Computed values

bare rutile SnO2(110), reaction Sn* + 2 Al(C2H5)3(g) → [2 Al in Sn's place, with 2 C2H5 adsorbed]* + Sn(C2H5)4(g) at a top Sn atom (originally bonded to 5 O), 1.29 nm² cell | HSE06-D3(BJ)//r2SCAN+rVV10 (remark: not checked against measurements; a state may be metastable; sensitive to the slab's thickness) | reaction energy of the conversion -8.61 eV